DFT results

When SnSi5 (space group P1) is calculated with evGW0@r2SCAN, the calculated width of the largest electronic gap close to EF is 0.572 eV and the calculated gap between the highest occupied and lowest unoccupied levels is 0.572 eV.
When Nb substituting for K in KTaO3 (space group Pm-3m) (1 in 8) is calculated with r²SCAN (remark: doubtful: the result may have an error that comes from the set-up or the analysis), the average distance from the dopant site to its 12 nearest neighbors is 2.696 Å.